First-principles data

| Formula | Space group | Theory | Result |
|---|---|---|---|
| cubic In7Sb | #225 | DFT (r2SCAN) | In 5s orbital occupancy per atom 1.4; barycentre of the filled part of the In 5s band referenced to the Fermi energy -4.42 eV; In 5p orbital occupancy per atom 1.6; barycentre of the filled part of the In 5p band referenced to the Fermi energy -3.79 eV; Sb 5s orbital occupancy per atom 1.7; barycentre of the filled part of the Sb 5s band referenced to the Fermi energy -8.75 eV |
| triclinic CuC5NH5Cl3 | #2 | r2SCAN+rVV10 | C 2p orbital occupancy per atom 2.6; band center ε_2p − E_VBM of occupied C states -5.71 eV; Cl 3p orbital occupancy per atom 5.6; band center ε_3p − E_VBM of occupied Cl states -2.05 eV |
| MnFeSe2 | P-4m2 | r2SCAN+rVV10 | Mn 3d orbital occupancy per atom 5.5; band center ε_3d − E_VBM of occupied Mn states -2.82 eV; Fe 3d orbital occupancy per atom 6.5; band center ε_3d − E_VBM of occupied Fe states -3.05 eV; Se 4p orbital occupancy per atom 4.8; band center ε_4p − E_VBM of occupied Se states -3.40 eV |
| rhombohedral Cs2CePd3F12 | #166 | DFT (r2SCAN) | Cs 5p orbital occupancy per atom 6.0; band center ε_5p − E_VBM of occupied Cs states -6.42 eV; Ce 5d orbital occupancy per atom 1.2; band center ε_5d − E_VBM of occupied Ce states -3.61 eV; Ce 4f orbital occupancy per atom 0.8; band center ε_4f − E_VBM of occupied Ce states -2.63 eV |
| Zr2MnIn | Pmma | DFT (r2SCAN) | In 5p orbital occupancy per atom 2.4; barycentre of the filled part of the In 5p band referenced to the Fermi energy -2.57 eV |
| rhombohedral Ni3Mn2V(PO4)6 | #146 | r2SCAN+U | Ni 3d orbital occupancy per atom 8.1; barycentre of the filled part of the Ni 3d band referenced to the Fermi energy -2.63 eV; Mn 3d orbital occupancy per atom 5.0; barycentre of the filled part of the Mn 3d band referenced to the Fermi energy -3.11 eV; V 3d orbital occupancy per atom 2.8; barycentre of the filled part of the V 3d band referenced to the Fermi energy -4.86 eV |
| orthorhombic SrNiCu3 | #63 | DFT (r2SCAN) | Ni 3d orbital occupancy per atom 9.0; barycentre of the filled part of the Ni 3d band referenced to the Fermi energy -1.56 eV; Cu 3d orbital occupancy per atom 9.8; barycentre of the filled part of the Cu 3d band referenced to the Fermi energy -2.99 eV |
| CaRu2Ga2C | P4/mmm | DFT (r2SCAN) | Ru 4d orbital occupancy per atom 7.2; barycentre of the filled part of the Ru 4d band referenced to the Fermi energy -2.95 eV; Ga 4s orbital occupancy per atom 1.2; barycentre of the filled part of the Ga 4s band referenced to the Fermi energy -7.21 eV; Ga 4p orbital occupancy per atom 2.3; barycentre of the filled part of the Ga 4p band referenced to the Fermi energy -3.16 eV |
| Zr3N2 | R-3m | DFT (r2SCAN) | Zr 4d orbital occupancy per atom 2.6; barycentre of the filled part of the Zr 4d band referenced to the Fermi energy -2.68 eV; N 2p orbital occupancy per atom 4.1; barycentre of the filled part of the N 2p band referenced to the Fermi energy -5.04 eV |
| tetragonal Sr2IrZn3Ga4 | #115 | DFT (r2SCAN) | Ga 4p orbital occupancy per atom 2.8; barycentre of the filled part of the Ga 4p band referenced to the Fermi energy -2.75 eV |
| monoclinic Cs3CeY2Te6 | #12 | r2SCAN+rVV10 | Te 5s orbital occupancy per atom 1.7; band center ε_5s − E_VBM of occupied Te states -10.70 eV; Te 5p orbital occupancy per atom 4.8; band center ε_5p − E_VBM of occupied Te states -2.15 eV |
| tetragonal YScRuRh | #99 | DFT (r2SCAN) | Rh 4d orbital occupancy per atom 8.4; barycentre of the filled part of the Rh 4d band referenced to the Fermi energy -2.28 eV |
| KAlGe3O8 | Cm | DFT (r2SCAN) | Ge 4p orbital occupancy per atom 1.0; band center ε_4p − E_VBM of occupied Ge states -4.66 eV; O 2p orbital occupancy per atom 5.0; band center ε_2p − E_VBM of occupied O states -2.71 eV |
| Ti2Co2Ni | Cmcm | DFT (r2SCAN) | Ti 3d orbital occupancy per atom 3.0; barycentre of the filled part of the Ti 3d band referenced to the Fermi energy -2.39 eV; Co 3d orbital occupancy per atom 7.8; barycentre of the filled part of the Co 3d band referenced to the Fermi energy -2.61 eV; Ni 3d orbital occupancy per atom 8.8; barycentre of the filled part of the Ni 3d band referenced to the Fermi energy -2.44 eV |
| CuZnSe2 | Cm | DFT (r2SCAN) | Cu 3d orbital occupancy per atom 9.6; barycentre of the filled part of the Cu 3d band referenced to the Fermi energy -2.34 eV; Zn 3d orbital occupancy per atom 10; barycentre of the filled part of the Zn 3d band referenced to the Fermi energy -6.65 eV; Se 4p orbital occupancy per atom 4.9; barycentre of the filled part of the Se 4p band referenced to the Fermi energy -2.86 eV |
| trigonal YMg2Rh3 | #164 | DFT (r2SCAN) | Y 4d orbital occupancy per atom 2.2; barycentre of the filled part of the Y 4d band referenced to the Fermi energy -2.58 eV; Rh 4d orbital occupancy per atom 8.7; barycentre of the filled part of the Rh 4d band referenced to the Fermi energy -1.99 eV |
| monoclinic PdPtBi | #12 | DFT (r2SCAN) | Bi 6p orbital occupancy per atom 3.0; barycentre of the filled part of the Bi 6p band referenced to the Fermi energy -3.95 eV |
| hexagonal La5Ge3S | #193 | DFT (r2SCAN) | La 5d orbital occupancy per atom 2.0; barycentre of the filled part of the La 5d band referenced to the Fermi energy -2.21 eV; La 4f orbital occupancy per atom 0.2; barycentre of the filled part of the La 4f band referenced to the Fermi energy -1.57 eV; Ge 4s orbital occupancy per atom 1.4; barycentre of the filled part of the Ge 4s band referenced to the Fermi energy -7.74 eV |
| Ta2Ru3Ge2 | R3m | DFT (r2SCAN) | Ge 4p orbital occupancy per atom 2.9; band center ε_4p − E_VBM of occupied Ge states -4.03 eV |
| orthorhombic Ce(CN2)F | #63 | DFT (r2SCAN) | N 2p orbital occupancy per atom 3.8; band center ε_2p − E_VBM of occupied N states -5.02 eV; F 2p orbital occupancy per atom 5.6; band center ε_2p − E_VBM of occupied F states -5.54 eV |
| Rb3YF6 | I4/mmm | DFT (r2SCAN) | Rb 4p orbital occupancy per atom 6.0; band center ε_4p − E_VBM of occupied Rb states -7.74 eV; Y 4d orbital occupancy per atom 1.0; band center ε_4d − E_VBM of occupied Y states -1.51 eV; F 2p orbital occupancy per atom 5.7; band center ε_2p − E_VBM of occupied F states -0.94 eV |
| orthorhombic Na3PaSe4 | #65 | r2SCAN+rVV10 | Pa 6d orbital occupancy per atom 2.8; Pa 5f orbital occupancy per atom 1.7; band center ε_5f − E_VBM of occupied Pa states -0.97 eV; Se 4p orbital occupancy per atom 4.7; band center ε_4p − E_VBM of occupied Se states -1.49 eV |
| orthorhombic Ir2Te3 | #60 | DFT (r2SCAN) | Ir 5d orbital occupancy per atom 8.0; barycentre of the filled part of the Ir 5d band referenced to the Fermi energy -3.25 eV; Te 5s orbital occupancy per atom 1.8; barycentre of the filled part of the Te 5s band referenced to the Fermi energy -12.52 eV; Te 5p orbital occupancy per atom 4.0; barycentre of the filled part of the Te 5p band referenced to the Fermi energy -4.43 eV |
| orthorhombic Li5InSe4 | #59 | DFT (r2SCAN) | In 5s orbital occupancy per atom 1.0; band center ε_5s − E_VBM of occupied In states -5.53 eV; In 5p orbital occupancy per atom 1.7; Se 4p orbital occupancy per atom 5.1; band center ε_4p − E_VBM of occupied Se states -1.34 eV |